Calculated properties

Within PBEsol, rutile O₂Sn in No. 136 (biaxial ε∥ = -0.75%, (110) plane) is found to have a hole mass (harmonic mean over directions) of 1.377 m_e, an energy relative to the unstrained cell of 2.469 meV/atom and a mean in-plane stress, positive in tension of -3.973 GPa. Within PBE, Cl₆CsKTe in No. 216 (biaxial ε∥ = +1.5%, (111) plane) is found to have a hole mass (harmonic mean over directions) of 2.502 m_e, an energy relative to the unstrained cell of 0.028 meV/atom and a mean in-plane stress, positive in tension of 0.256 GPa. AlGa₂InN₆Y₂ in No. 1 was studied in SCAN, where its hole mass (harmonic mean over directions) equals 1.496 m_e. wurtzite BN (+2.4% axial strain in the [11̄00] direction) was studied in GFN1-xTB (tight binding), where its hole mass (harmonic mean over directions) equals 0.996 m_e, its energy relative to the unstrained cell equals 8.893 meV/atom and its uniaxial stress, positive in tension equals 19.83 GPa. Within LDA (VWN), AuKS in No. 63 is found to have a hole mass (harmonic mean over directions) of 0.806 m_e. Within PBE, K2CuBiI6 in Fm-3m is found to have a hole mass (harmonic mean over directions) of 0.344 m_e. Within r2SCAN, Sc3GaAl2N6 in Amm2 (-1.2% biaxial strain in the (100) plane) is found to have a hole mass (harmonic mean over directions) of 0.414 m_e, an energy relative to the unstrained cell of 4.253 meV/atom and a mean in-plane stress, positive in tension of -4.785 GPa. O₄SiZr in No. 141 (biaxial ε∥ = +1.5%, (001) plane) was studied in PBEsol, where its hole mass (harmonic mean over directions) equals 2.198 m_e, its energy relative to the unstrained cell equals 5.132 meV/atom and its mean in-plane stress, positive in tension equals 5.223 GPa. Within PBEsol, NaSbTe₂ in No. 166 (remark: doubtful) is found to have a hole mass (harmonic mean over directions) of 0.468 m_e. Within GLLB-SC, CdZn3Te4 in Cm (-2.25% biaxial strain in the (001) plane, other dimensions held) is found to have a hole mass (harmonic mean over directions) of 0.227 m_e. Within r2SCAN, Br₃Cs₂I₃Zr in No. 160 (biaxial ε∥ = +1%, (0001) plane) is found to have a hole mass (harmonic mean over directions) of 0.861 m_e, an energy relative to the unstrained cell of 0.431 meV/atom and a mean in-plane stress, positive in tension of 0.195 GPa. γ-P3N5 in Imm2 was studied in LDA (remark: doubtful), where its hole mass (harmonic mean over directions) equals 0.996 m_e. Within LDA, CdGeMgO₆Sn in No. 146 (+2% axial strain in the [11̄00] direction) is found to have a hole mass (harmonic mean over directions) of 1.990 m_e. Within PBEsol, GeSiO4 in Cmmm (+2% biaxial strain in the (001) plane, other dimensions held) is found to have a hole mass (harmonic mean over directions) of 1.320 m_e, an energy relative to the unstrained cell of 10.11 meV/atom and a mean in-plane stress, positive in tension of 9.387 GPa. Within PBEsol, Ca₂HfO₆Pb in No. 123 (in the Ca₂TiPbO₆ lattice) (remark: doubtful) is found to have a hole mass (harmonic mean over directions) of 0.557 m_e. Within vdW-DF-cx, Ca2SrP2O8 in R-3m (+1.2% uniaxial strain along [0001]) is found to have a hole mass (harmonic mean over directions) of 1.953 m_e.